hybrid DFT (HSE06) predicts that Sn5Ge7 (space group No. 5) ((010) in-plane biaxial strain of +1.5%) has a computed smallest direct gap of 0.439 eV.
DFT (PBEsol) gives Rb2AgSbCl6 (space group Fm-3m) (+2.4% biaxial strain in the (111) plane, other dimensions held) a computed smallest direct gap of 2.240 eV.
hybrid DFT (HSE06) predicts that CuAu-ordered Al0.5Ga0.5As (-0.5% [100] uniaxial strain) has a computed smallest direct gap of 2.061 eV.
DFT (PBEsol) gives WSTe (space group No. 160) (+2.25% [0001]/[1-100] shear strain) a computed smallest direct gap of 1.638 eV.